DFT results

formula  symmetry  system  functional  result
Y4O  Pm-3m  neutral vacancy on the yttrium sublattice (VY) (14-fold site), 35-atom host supercell  GGA-PBEsol  electronic DOS in a window of about ±0.4 eV centered on the Fermi energy 1.117 states/eV per atom
GaInSrO4  Imma  -  HSE  average bond length from Ga to its 6 closest atoms 2.051 Å